DFT results

Ga3PAs2 in Imm2, (010) surface, 6.0 Å film by DFT (PBE) → mean nearest-neighbor separation 2.424 Å, extent of the slab's atomic coordinates along the surface normal 4.494 Å, shortest interatomic distance 2.396 Å